DFT results

1. interstitial hydrogen close to the interface between pseudomorphic Al$_{0.25}$Ga$_{0.75}$N and GaN(0001), 2.7 Å from interface 1 on the GaN side, Ga-polar GaN(0001)/Al$_{0.25}$Ga$_{0.75}$N, bound to 1 N in the +1 charge state and 3 Ga in the -1 state: HSE06 (remark: one site in one model; this method missed its lab check) A$_{iso}$(1H) of the atom with the highest spin population, q = 0 1198.6 MHz
2. interstitial hydrogen close to the interface between Al$_{2}$O$_{3}$ and GaN(0001), N-face (000$\bar{1}$) GaN against Al$_{2}$O$_{3}$, interface 2, 5.1 Å into the GaN, neighbours 1 N (charge +1) or 3 Ga (charge -1): HSE06 (remark: one site in one model; this method missed its lab check) A$_{iso}$(1H) of the atom with the highest spin population, q = 0 1178.1 MHz
3. interstitial H near the interface of amorphous Al2O3 on amorphous InGaZn4O7, 1.7 Å into the amorphous InGaZn4O7 from interface 2, bonded to 1 O at charge +1, bonded to 2 Zn at charge -1: HSE06 (remark: one site in one model; this method missed its lab check) A$_{iso}$(1H) of the atom with the highest spin population, q = 0 1231.6 MHz
4. H interstitial near the nitrided SiO$_{2}$/4H-SiC interface on the polar faces, 4.9 Å into the 4H-SiC from interface 1, the Si face, (0001), of 4H-SiC against nitrided SiO2, bonded to 1 C + 1 Si at charge +1, bonded to 2 Si at charge -1: HSE06 (remark: one site in one model; this method missed its lab check) A$_{iso}$(1H) of the atom with the highest spin population, q = 0 1055.8 MHz
5. interstitial H near the interface of SiO$_{2}$ on the polar faces of GaN, N-face (000$\bar{1}$) GaN against SiO$_{2}$, interface 2, 2.2 Å into the GaN, neighbours 1 N (charge +1) or 3 Ga (charge -1): HSE06 (remark: one site in one model; this method missed its lab check) A$_{iso}$(1H) of the atom with the highest spin population, q = 0 1109.7 MHz
6. interstitial H near the interface of amorphous Al2O3 on amorphous InGaZnO4, 2.1 Å into the amorphous InGaZnO4 from interface 1, bonded to 1 O at charge +1, bonded to 1 Zn at charge -1: HSE06 (remark: one site in one model; this method missed its lab check) A$_{iso}$(1H) of the atom with the highest spin population, q = 0 1279.0 MHz
7. interstitial hydrogen near the Si$_{2}$N$_{2}$O/Si(001) heterointerface, distance to interface 2 = 4.5 Å, in a-Si$_{2}$N$_{2}$O, CN(N) = 1 at q = +1, CN(Si) = 2 at q = -1: HSE06 (remark: one site in one model; this method missed its lab check) A$_{iso}$(1H) of the atom with the highest spin population, q = 0 1171.9 MHz